Relaxed structures from a DFT study of the aqueous cleavage of the Si-Ge bond of SiH(GeH3)(OH)-GeH3 (a cluster model of SiGe) by acid hydrolysis with H3O⁺; 3 further explicit waters

They can include metastable forms and fragments. Learned potentials proposed many of the starting structures.

The reactants' complex (2 Ge, 17 H, 5 O and 1 Si atoms, charge +1, singlet), relaxed in B3LYP-D4 in a continuum of water:
25
pbc="F F F"
O 0.361 -0.858 1.127
Si 1.807 -0.337 0.437
Ge 1.54 1.912 -0.344
Ge 2.357 -1.884 -1.3
O -0.89 1.04 2.592
O -1.783 -1.216 -0.303
O -1.204 -0.231 -2.608
O -3.094 0.538 0.997
H -0.06 -0.221 1.765
H 2.869 -0.361 1.48
H 0.564 1.982 -1.538
H 2.888 2.509 -0.798
H 0.966 2.805 0.78
H 1.358 -1.794 -2.47
H 2.353 -3.331 -0.766
H 3.765 -1.563 -1.84
H -0.947 0.979 3.559
H -2.405 0.79 1.658
H -0.455 1.891 2.412
H -0.912 -1.182 0.216
H -2.393 -0.536 0.184
H -0.616 -0.845 -3.078
H -0.653 0.555 -2.442
H -1.574 -0.837 -1.234
H -3.842 0.197 1.512

The products' complex (2 Ge, 17 H, 5 O and 1 Si atoms, charge +1, singlet), relaxed in B3LYP-D4 in a continuum of water:
25
pbc="F F F"
O -0.006 1.256 1.813
Si -1.024 1.798 0.645
Ge 0.103 2.908 -1.151
Ge -0.85 -2.7 1.646
O -0.797 -0.849 -2.028
O -1.841 0.529 -0.094
O 2.064 -0.292 0.946
O 1.615 -0.542 -1.716
H 0.25 -2.122 2.553
H -2.016 2.635 1.357
H 1.573 2.452 -1.233
H 0.088 4.434 -0.926
H -0.576 2.609 -2.502
H -2.128 -1.854 1.785
H -0.373 -2.678 0.184
H -1.15 -4.15 2.066
H -1.25 -0.33 -1.281
H 2.001 -1.149 1.402
H 0.288 -0.719 -1.892
H -2.375 -0.062 0.464
H -1.004 -1.791 -1.883
H 0.777 0.717 1.539
H 2.951 0.043 1.152
H 1.807 -0.456 -0.744
H 1.871 0.311 -2.106

An intermediate (2 Ge, 17 H, 5 O and 1 Si atoms, charge +1, singlet), relaxed in B3LYP-D4 in a continuum of water:
25
pbc="F F F"
O 0.751 -0.067 1.82
Si -0.768 -0.777 1.718
Ge -0.639 -3.141 2.002
Ge -1.616 2.673 -0.466
O 1.932 0.175 -2.127
O -0.148 -1.359 -1.888
O 1.691 1.568 0.073
O -1.262 -0.453 0.168
H 1.27 -0.129 2.639
H -1.67 -0.087 2.671
H -0.024 -3.478 3.374
H 0.245 -3.749 0.895
H -2.047 -3.761 1.92
H -2.257 3.816 0.433
H -0.122 3.291 -0.378
H -1.931 3.352 -1.869
H 1.907 0.746 -2.914
H 2.77 -0.318 -2.187
H 1.821 1.041 -0.785
H -0.74 -1.263 -2.657
H 0.671 -0.774 -2.042
H 0.967 2.237 -0.101
H 1.337 0.923 0.785
H -1.494 0.534 -0.051
H -0.644 -0.999 -1.034
